Simulation summary

* tantalum aluminum carbide Ta2AlC [P63/mmc, No. 194], sodium hopping between interstitial positions: r2SCAN meta-GGA (remark: not checked against measurements) activation energy for migration within the (001) plane 0.26 eV, upper bound on the 3D migration barrier 8.48 eV, formation energy of the highest transition state for Na migration, referenced to bulk Na 5.03 eV
* nickel silicide NiSi2 [Fm-3m, No. 225], indium diffusion by exchange with a vacancy, substituting for Si, as a complex with a vacant Si site: optB86b-vdW on r²SCAN geometries (remark: not checked against measurements; an upper bound; activation energies built on it missed their lab check) activation energy for migration in three dimensions 1.17 eV, energy of the highest solute–vacancy exchange transition state above the lowest-energy solute–vacancy pair 0.43 eV
* Ta2N [P-31m], Na migration by the vacancy mechanism, on Ta's site, paired with a vacancy of Ta: RPBE on r²SCAN geometries (remark: not checked against measurements; activation energies built on it missed their lab check) activation energy for migration within the (001) plane 3.91 eV, upper bound on the 3D migration barrier 4.37 eV, energy of the highest solute–vacancy exchange transition state above the lowest-energy solute–vacancy pair 1.53 eV
* niobium silicide NbSi2 [P6222, No. 180], aluminum hopping between interstitial positions: r2SCAN meta-GGA (remark: not checked against measurements) activation energy for migration in three dimensions 0.78 eV, formation energy of the highest transition state for Al migration, referenced to bulk Al 4.09 eV
* hafnium carbide HfC [Fm-3m, No. 225], palladium diffusion by exchange with a vacancy, substituting for Hf, as a complex with a vacant Hf site: r2SCAN meta-GGA (remark: not checked against measurements; a lower path may be missing; activation energies built on it missed their lab check) activation energy for migration in three dimensions 5.64 eV, energy of the highest solute–vacancy exchange transition state above the lowest-energy solute–vacancy pair 3.64 eV
* molybdenum silicide Mo3Si [Pm-3n, No. 223], iridium diffusion by exchange with a vacancy, substituting for Mo, as a complex with a vacant Mo site: PBEsol on r²SCAN geometries (remark: not checked against measurements; an upper bound; activation energies built on it missed their lab check) activation energy for migration in the [010] direction 2.99 eV, upper bound on the 3D migration barrier 3.07 eV, energy of the highest solute–vacancy exchange transition state above the lowest-energy solute–vacancy pair 2.15 eV
* diffusion of the pair of substitutional Mo and a vacancy on Al sites in bulk CsCl-type IrAl: r2SCAN meta-GGA (remark: not checked against measurements; not relaxed in its magnetic state) activation barrier for migration 3.76 eV
* ZB InP, aluminum hopping between interstitial positions, path: the lowest for long-range travel, charge +1: r2SCAN meta-GGA migration energy ΔEm 0.89 eV
* rutile GeO2 [P42/mnm], Ca migration by the interstitial mechanism, path: the lowest for long-range travel along one line, charge +2: r2SCAN meta-GGA (remark: not checked against measurements) migration energy ΔEm 0.39 eV
* diffusion of the pair of substitutional S and a vacancy on Al sites along the coincidence interface of Al3Sc(111) with Ta-terminated WC-type TaN(0001), periodic interface cell with 1:4 surface cells, 0° between the lattices, TaN strain -1.6% × -1.6%: DFT (PBEsol) (remark: the same calculation in r2SCAN missed its lab check; an idealized interface) energy barrier to migration along [10-1] 1.26 eV, energy barrier to migration along [-12-1] 1.26 eV, minimum migration barrier over directions, relative to the bulk value -0.09 eV, migration barrier in the easiest direction minus the bulk's, plus the segregation energy -0.20 eV
* iridium silicide IrSi [Pnma, No. 62], tin diffusion by exchange with a vacancy, Si sublattice, paired with V_Si, lattice parameters b < a < c: optB86b-vdW on r²SCAN geometries (remark: not checked against measurements; an upper bound; activation energies built on it missed their lab check) activation energy for migration in the [010] direction 1.43 eV, upper bound on the 3D migration barrier 2.71 eV, energy of the highest solute–vacancy exchange transition state above the lowest-energy solute–vacancy pair 0.92 eV
* diffusion of the N vacancy along the Σ5 (210)[001] symmetric tilt grain boundary in rock-salt TiN: r2SCAN meta-GGA (remark: not checked against measurements) energy barrier to migration along [001] 2.48 eV, energy barrier to migration along [1-20] 2.60 eV, minimum migration barrier over directions, relative to the bulk value -1.30 eV, migration barrier in the easiest direction minus the bulk's, plus the segregation energy -1.31 eV
* diffusion of the interstitial H along the coincidence interface of C54 TiSi2(001) with two sheets of graphene, matched at 1:4 surface cells, rotated by 0.1°, graphene strained by -2.8% and -3.4%, with a the shortest axis and c the longest: RPBE+D4 (remark: the same calculation in r2SCAN missed its lab check; an idealized interface) energy barrier to migration along [110] 0.83 eV, Ea for in-plane migration perpendicular to [110] 0.83 eV, minimum migration barrier over directions, relative to the bulk value 0.38 eV, migration barrier in the easiest direction minus the bulk's, plus the segregation energy -0.24 eV
* diffusion of the interstitial F along the coincidence interface of RuAl(110) with Ti-terminated TiN(111), periodic interface cell with 13:21 surface cells, 11.3° between the lattices, TiN strain 1.7% × -1.2%: r2SCAN meta-GGA (remark: this method missed its lab check; an idealized interface) energy barrier to migration along [001] 1.72 eV, energy barrier to migration along [1-10] 1.97 eV, minimum migration barrier over directions, relative to the bulk value 1.60 eV, migration barrier in the easiest direction minus the bulk's, plus the segregation energy -1.57 eV
* tantalum silicide TaSi2 [P6222, No. 180], antimony diffusion by exchange with a vacancy, substituting for Si, as a complex with a vacant Si site: r2SCAN meta-GGA (remark: not checked against measurements; activation energies built on it missed their lab check) activation energy for migration in the [1-10] direction 1.26 eV, upper bound on the 3D migration barrier 1.35 eV, energy of the highest solute–vacancy exchange transition state above the lowest-energy solute–vacancy pair 0.98 eV
* molybdenum phosphide MoP [P-6m2, No. 187], platinum diffusion by exchange with a vacancy, substituting for P, as a complex with a vacant P site: r2SCAN meta-GGA (remark: not checked against measurements; activation energies built on it missed their lab check) activation energy for migration within the (001) plane 1.74 eV, upper bound on the 3D migration barrier 3.54 eV, energy of the highest solute–vacancy exchange transition state above the lowest-energy solute–vacancy pair 1.39 eV
* tantalum boride TaB2 [P6/mmm, No. 191], manganese hopping between interstitial positions: RPBE on r²SCAN geometries (remark: not checked against measurements) activation energy for migration within the (001) plane 2.70 eV, activation energy for migration in three dimensions 3.20 eV, formation energy of the highest transition state for Mn migration, referenced to bulk Mn 7.62 eV, relative energy of the true interstitial configuration, referenced to the most stable configuration with the atom on a host site 2.36 eV, migration barrier for purely interstitial diffusion, without occupying a host lattice site 0.34 eV
* diffusion of the Mo vacancy in bulk tetragonal MoSi2: r²SCAN+rVV10 (remark: the same calculation in r2SCAN missed its lab check) activation barrier for migration 5.95 eV
* tungsten nitride WN [Pm-3m, No. 221], antimony hopping between interstitial positions: optB86b-vdW on r²SCAN geometries (remark: not checked against measurements) activation energy for migration in three dimensions 4.53 eV, formation energy of the highest transition state for Sb migration, referenced to bulk Sb 9.88 eV, relative energy of the true interstitial configuration, referenced to the most stable configuration with the atom on a host site 0.83 eV, migration barrier for purely interstitial diffusion, without occupying a host lattice site 3.70 eV
* diffusion of the interstitial H in bulk WC-type TaN: RPBE (remark: not checked against measurements) activation barrier for migration 1.89 eV
* zirconium boride ZrB2 [P6/mmm, No. 191], tin hopping between interstitial positions: r2SCAN meta-GGA (remark: not checked against measurements; a lower path may be missing) activation energy for migration within the (001) plane 3.66 eV, upper bound on the 3D migration barrier 6.55 eV, migration barrier for purely interstitial diffusion, without occupying a host lattice site 2.22 eV
* HfB2 [P6/mmm], Na migration by the interstitial mechanism: r2SCAN meta-GGA (remark: not checked against measurements) activation energy for migration within the (001) plane 0.78 eV, activation energy for migration in three dimensions 2.19 eV
* tantalum carbide Ta2C [P-3m1, No. 164], cadmium hopping between interstitial positions: RPBE on r²SCAN geometries (remark: not checked against measurements) activation energy for migration within the (001) plane 3.29 eV, upper bound on the 3D migration barrier 3.84 eV, formation energy of the highest transition state for Cd migration, referenced to bulk Cd 11.80 eV, relative energy of the true interstitial configuration, referenced to the most stable configuration with the atom on a host site 0.49 eV, migration barrier for purely interstitial diffusion, without occupying a host lattice site 2.94 eV
* nickel silicide Ni2Si [Pnma, No. 62], silver diffusion by exchange with a vacancy, Ni sublattice, paired with V_Ni, lattice parameters b < a < c: RPBE on r²SCAN geometries (remark: not checked against measurements; activation energies built on it missed their lab check) activation energy for migration in the [010] direction 1.10 eV, upper limit of the migration energy within the (001) plane 1.28 eV, upper bound on the 3D migration barrier 1.48 eV, energy of the highest solute–vacancy exchange transition state above the lowest-energy solute–vacancy pair 1.09 eV
* VN [P-6m2], Ga migration by the vacancy mechanism, on V's site, paired with a vacancy of V: optB86b-vdW on r²SCAN geometries (remark: not checked against measurements; a structure wasn't relaxed in its final electronic state; activation energies built on it missed their lab check) activation energy for migration within the (001) plane 2.64 eV, upper bound on the 3D migration barrier 3.01 eV, energy of the highest solute–vacancy exchange transition state above the lowest-energy solute–vacancy pair 0.94 eV
* TiSi [Pnma], Mo migration by the vacancy mechanism, on Ti's site, paired with a vacancy of Ti, axes b < c < a: optB86b-vdW on r²SCAN geometries (remark: not checked against measurements; activation energies built on it missed their lab check) activation energy for migration in the [010] direction 3.75 eV, upper bound on the 3D migration barrier 3.97 eV, energy of the highest solute–vacancy exchange transition state above the lowest-energy solute–vacancy pair 3.75 eV
* RuTi [Pm-3m], Ge migration by the vacancy mechanism, on Ru's site, paired with a vacancy of Ru: optB86b-vdW on r²SCAN geometries (remark: not checked against measurements; an upper bound; activation energies built on it missed their lab check) activation energy for migration in three dimensions 4.08 eV, energy of the highest solute–vacancy exchange transition state above the lowest-energy solute–vacancy pair 2.97 eV
* titanium tantalum nitride TiTaN2 [I41/amd, No. 141], chromium hopping between interstitial positions, chemically ordered alloy: optB86b-vdW on r²SCAN geometries (remark: not checked against measurements) activation energy for migration in the [100] direction 0.64 eV, activation energy for migration in three dimensions 0.65 eV, formation energy of the highest transition state for Cr migration, referenced to bulk Cr 6.85 eV
* BN [F-43m, No. 216], iron hopping between interstitial positions, path: the lowest for long-range travel, charge 0: r2SCAN meta-GGA (remark: not checked against measurements) migration energy ΔEm 1.22 eV
* θ-Al2O3, migration of the S_{O}–V_{O} pair, path: the lowest for long-range travel along one line, charge +2: DFT (PBEsol) (remark: not checked against measurements) migration energy ΔEm 1.99 eV
* cubic Sc2O3 [Ia-3], Y migration by the vacancy mechanism, path: the lowest for long-range travel along one line, on Sc's site, paired with a vacancy of Sc, charge -3: r2SCAN meta-GGA (remark: not checked against measurements) migration energy ΔEm 2.71 eV
* Ru-Al compound RuAl [Pm-3m, No. 221], potassium diffusion by exchange with a vacancy, substituting for Al, as a complex with a vacant Al site: PBEsol on r²SCAN geometries (remark: not checked against measurements; a structure wasn't relaxed in its final electronic state; a lower path may be missing; activation energies built on it missed their lab check) activation energy for migration in three dimensions 3.42 eV, energy of the highest solute–vacancy exchange transition state above the lowest-energy solute–vacancy pair 3.42 eV